Bi31MnO32Se16 [P4mm] by r²SCAN => V/N 18.6 A^3/atom